Computed values

trigonal GeSi₄C₄Sn (space group P3m1) (biaxially strained by +1.6% in the (11-20) plane, cell otherwise fixed) was studied in GFN1-xTB (tight binding), where its electronic density of states near the Fermi level (within about 0.2 eV) equals 0.104 states/eV per atom, its energy difference ΔE with respect to the unstrained lattice equals 8.145 meV atom⁻¹ and its mean biaxial stress (tension positive) equals 5.829 GPa.
tetragonal bismuth iridium iron oxide Bi₂IrFeO₆ (space group P4mm) was studied in r2SCAN, where its electronic density of states near the Fermi level (within about 0.2 eV) equals 0.289 states/eV per atom, its spin polarisation near the Fermi level equals -74.86 % and its largest single-site spin moment (m_max) equals 3.989 Bohr magnetons.
orthorhombic TaZrSiGe (space group Pmm2) was studied in r2SCAN, where its electronic density of states near the Fermi level (within about 0.2 eV) equals 0.393 states/eV per atom.
trigonal copper manganese selenide CuMnSe₂ (space group P3m1) was studied in PBEsol, where its electronic density of states near the Fermi level (within about 0.2 eV) equals 0.518 states/eV per atom, its average Fermi velocity equals 3.757 10⁵ m/s, its spin polarisation near the Fermi level equals 56.85 % and its largest single-site spin moment (m_max) equals 4.102 Bohr magnetons.
Within revTPSS, cubic intermetallic AlCu (space group Pm-3m) is found to have an electronic density of states near the Fermi level (within about 0.2 eV) of 0.320 states/eV per atom and an average Fermi velocity of 8.842 10⁵ m/s.
B2 AlPd (space group Pm-3m) (+0.5% equibiaxial strain in (110)) was studied in PBEsol, where its electronic density of states near the Fermi level (within about 0.2 eV) equals 0.312 states/eV per atom, its average Fermi velocity equals 10.63 10⁵ m/s, its energy difference ΔE with respect to the unstrained lattice equals 0.594 meV atom⁻¹ and its mean biaxial stress (tension positive) equals 1.319 GPa.
Within GFN1-xTB (tight binding), hexagonal Ti₄TeS₃ (space group P-6m2) (under +3% shear between [1-100] and [11-20]) is found to have an electronic density of states near the Fermi level (within about 0.2 eV) of 4.500 states/eV per atom.
tetragonal strontium niobium titanium oxide Sr₂NbTiO₆ (space group P4/mmm) was studied in PBEsol, where its electronic density of states near the Fermi level (within about 0.2 eV) equals 0.206 states/eV per atom.
NbW2Mo3 (space group C2/m) was studied in PBEsol, where its electronic density of states near the Fermi level (within about 0.2 eV) equals 0.474 states/eV per atom.
cubic intermetallic Cu₂AuIn (space group F-43m) (under 8 GPa) was studied in PBEsol, where its electronic density of states near the Fermi level (within about 0.2 eV) equals 0.254 states/eV per atom and its average Fermi velocity equals 13.07 10⁵ m/s.
Within r2SCAN, rhombohedral InBNAs (space group R3m) is found to have an electronic density of states near the Fermi level (within about 0.2 eV) of 0.028 states/eV per atom.
Within PBEsol, Pb2CuO3 (space group Immm) is found to have an electronic density of states near the Fermi level (within about 0.2 eV) of 0.150 states/eV per atom.
Within PBEsol, MoVS4 (space group P-6m2) (+1.5% biaxial strain in the (0001) plane, other dimensions held) is found to have an electronic density of states near the Fermi level (within about 0.2 eV) of 0.346 states/eV per atom, a spin polarisation near the Fermi level of -38.21 % and a largest single-site spin moment (m_max) of 0.780 Bohr magnetons.
orthorhombic palladium cobalt boride PdCoB₂ (space group Pmn2₁) was studied in LDA, where its electronic density of states near the Fermi level (within about 0.2 eV) equals 0.458 states/eV per atom.
Within PBEsol, tetragonal calcium bismuth tantalum oxide Ca₂BiTaO₆ (space group P4/mmm) (keeping the Sr₂BiTaO₆ lattice) is found to have an electronic density of states near the Fermi level (within about 0.2 eV) of 0.089 states/eV per atom.
Within TPSS, PdCoSi2 (space group P21/m) is found to have an electronic density of states near the Fermi level (within about 0.2 eV) of 0.314 states/eV per atom.
Within LDA, trigonal silver copper antimonide AgCu₂Sb₂ (space group P-3m1) (under 2 GPa) is found to have an electronic density of states near the Fermi level (within about 0.2 eV) of 0.356 states/eV per atom.
cubic intermetallic Co₂RuAl (space group Fm-3m) (keeping the Co₂FeAl lattice) was studied in PW91, where its electronic density of states near the Fermi level (within about 0.2 eV) equals 0.787 states/eV per atom, its average Fermi velocity equals 2.702 10⁵ m/s, its spin polarisation near the Fermi level equals -25.06 % and its largest single-site spin moment (m_max) equals 1.404 Bohr magnetons.
rhombohedral intermetallic Fe₂CoMn (space group R3m) was studied in PBE (remark: doubtful), where its electronic density of states near the Fermi level (within about 0.2 eV) equals 1.407 states/eV per atom, its average Fermi velocity equals 2.466 10⁵ m/s, its spin polarisation near the Fermi level equals -6.33 % and its largest single-site spin moment (m_max) equals 2.215 Bohr magnetons.
Within r2SCAN+rVV10, Zr2CrSi6 (space group C222) (on the lattice of Ti2CrSi6) (remark: doubtful: the average over energy may be far from the value at the Fermi level itself, and can even change the other way) is found to have an electronic density of states near the Fermi level (within about 0.2 eV) of 0.290 states/eV per atom.
Within rev-vdW-DF2, orthorhombic titanium vanadium nitride Ti₄VN₅ (space group Immm) is found to have an electronic density of states near the Fermi level (within about 0.2 eV) of 0.507 states/eV per atom.
WZrS4 (space group P-6m2) (on the lattice of WMoS4) was studied in PBE+rVV10L (remark: doubtful), where its electronic density of states near the Fermi level (within about 0.2 eV) equals 0.178 states/eV per atom.
Within SCAN, orthorhombic intermetallic YHfCoNi (space group Pmc2₁) (+2.4% strain along the [100] axis, no transverse cell relaxation) is found to have an electronic density of states near the Fermi level (within about 0.2 eV) of 0.731 states/eV per atom.
Within LDA, hexagonal tungsten nitride WN (space group P6₃mc) is found to have an electronic density of states near the Fermi level (within about 0.2 eV) of 0.668 states/eV per atom and an average Fermi velocity of 4.019 10⁵ m/s.
L11 CuNi was studied in r2SCAN (remark: doubtful), where its electronic density of states near the Fermi level (within about 0.2 eV) equals 0.801 states/eV per atom.
1T-MoS₂ (space group P-3m1) was studied in LAK, where its electronic density of states near the Fermi level (within about 0.2 eV) equals 0.386 states/eV per atom.
Within PBE, hexagonal intermetallic Mg₃Y₂In₃ (space group P-6m2) is found to have an electronic density of states near the Fermi level (within about 0.2 eV) of 0.647 states/eV per atom.
C15 Zn₂Zr was studied in optB88-vdW, where its electronic density of states near the Fermi level (within about 0.2 eV) equals 1.244 states/eV per atom.
Within LDA, tetragonal intermetallic Ni₃In₄ (space group I4/mmm) is found to have an electronic density of states near the Fermi level (within about 0.2 eV) of 0.473 states/eV per atom.
Fe5CoNi4 (space group P2/m) (+1% biaxial strain in the (001) plane) was studied in PBE, where its electronic density of states near the Fermi level (within about 0.2 eV) equals 0.726 states/eV per atom, its spin polarisation near the Fermi level equals -50.38 % and its largest single-site spin moment (m_max) equals 2.664 Bohr magnetons.
hexagonal copper beryllium phosphide CuBe₄P₃ (space group P-6m2) (under 1 GPa) was studied in LDA, where its electronic density of states near the Fermi level (within about 0.2 eV) equals 0.294 states/eV per atom.
hexagonal gold gallium sulfide AuGaS₂ (space group P-6m2) (keeping the TlGaS₂ lattice) was studied in PBE+D3(BJ), where its electronic density of states near the Fermi level (within about 0.2 eV) equals 0.272 states/eV per atom.